Calculated properties

crystal & case & theory & remark & C_Q(¹¹⁵In) [MHz] \\
\hline
amorphous In-Zn mixed oxide with a molar In-to-Zn ratio of 2:1 & In atom (bonded to 5 O at 2.01 to 2.30 Å), defect-free, quenched sample 4 & HSE06 on r2SCAN geometries & such values missed their lab check, which had only other elements; a learned potential made the glass & -325 \\